Computed values

With PBE+D3(BJ), we obtain for MgSn5O6 in Cm (at 5 GPa) a volume per atom of 15.5 Å3/atom.

Calculations on ZrTi2N3 in Immm (-3% uniaxial strain along [010]) with RPBE yield an electronic DOS in a window of about ±0.2 eV centered on the Fermi energy of 0.414 states/eV per atom.

Calculations on hexagonal CdTe with DFT-PBE yield a formation energy from the elements of -0.46 eV/atom. Measurements on CdTe (F-43m) find a formation enthalpy of -92.5 kJ/mol (single crystal, 298 K).

Calculations on rock-salt BaSe in Fm-3m with PBE+D3(BJ) yield a formation energy from the elements of -2.12 eV/atom. Measurements on it find a formation enthalpy of -89 kcal/mol (298.15 K).

With DFT-PBE, we obtain for NaAgTa2O6 in R3 (remark: doubtful) a hole effective mass mh* harmonically averaged over directions of 2.192 m_0.

With DFT-PBE, we obtain for a sheet of Hf4SSe7 a calculated energy band gap of 0.64 eV.

With GFN1-xTB (tight binding), we obtain for InGa5P4 in R3m (remark: without LO-TO splitting) a highest-frequency Γ mode without LO–TO splitting of 334 cm⁻¹.

With PET-OMat-S (machine-learned potential), we obtain for TaNiSi in F-43m an isotropic shear modulus μ (Hill approximation) of 65.11 GPa, a Young's modulus (Voigt–Reuss–Hill average) of 175.9 GPa, an elastic modulus C11 of 278.0 GPa, an elastic modulus C12 of 155.8 GPa, an elastic modulus C44 of 67.91 GPa and a VRH Poisson's ratio of 0.351.